Calculated properties

r2SCAN run on CaSc2Se4 in Cmcm finished: C44 = 26.9 GPa, C55 = 30.1 GPa, C66 = 47.8 GPa
r²SCAN+U shifted to the HSE06 gap run on NiPtF6 in Fm-3m finished: long-wavelength index of refraction = 1.62, ε_∞ = 2.62, index of refraction n for 589 nm light = 1.65, ν_d = 31, direct absorption edge (α = 1 μm⁻¹) = 4.02 eV, computed absorption onset relative to the band gap = 0.21 eV
r2SCAN run on tetragonal Ca₂La₂Ru in No. 123 finished: modulus of the ruthenium nuclear quadrupole coupling e²Qq/h = 120 MHz, maximum ruthenium nuclear quadrupole resonance (NQR) frequency = 36.1 MHz
r2SCAN run on trigonal SrVTeO₆ in No. 163 finished: paramagnetic Curie temperature θ_p = -39 K